| Crystal | Case | Method | Remark | Result |
|---|---|---|---|---|
| interstitial O near the monoclinic HfO<sub>2</sub>(001)/amorphous SiO<sub>2</sub> interface | 0.1 Å into the amorphous SiO2 from interface 2, bonded to 2 Si at charge 0, bonded to 2 Si at charge -2 | TASK | one site in one model; shallow levels aren't counted; includes a wider rearrangement of the stack; the defect moves or rebonds away from this site; its depth differs with its charge | stable charge with the Fermi level at the VBM of monoclinic HfO2 0.00 e; stable charge with the Fermi level at the CBM of monoclinic HfO2 -2 e |
| amorphous InGaZnO<sub>4</sub> surface model (OH coverage = 6.9 nm⁻²) | band of the rock of SiH3 bonded to O (mixed with the skeletal bend at SiH3 bonded to O; 2 modes per cell) at the reacting site after the step O-H* + SiH3(NiPr2) → O-SiH3* + HNiPr2, 1.2 nm² cell | PBEsol | such values missed their lab check in r2SCAN+rVV10; one small patch, and a learned potential made the glass; the product may have lower forms | harmonic wavenumber (intensity-weighted mean) 694 cm-1 |
| the reaction Rh(EtCp)(chd)* → Rh(cyclo[CH2CHCHCHCHCH])(EtCp)* + H* on Rh(111) precovered with 1.3 (EtCp) per nm² | 1.57 nm² cell, chd: 1,3-cyclohexadiene | optB88-vdW//rev-vdW-DF2 | the same calculation in rev-vdW-DF2 missed its lab check on clean surfaces' barriers | activation barrier from the adsorbed reactant 0.74 eV; energy of the transition state less that on the clean surface, both relative to the gas 0.17 eV |
| reaction 7/6 [Al(N(CH3)2)3]2(g) + TiI4(g) → TiAl(s) + 4/3 AlI3(g) + 7/2 HN(CH3)2(g) + 7/2 CH3NCH2(g) | - | ωB97M-V with measured sublimation enthalpies and rev-vdW-DF2's formation energy of the solid | this method missed its lab check | reaction enthalpy at 298 K 7.12 eV |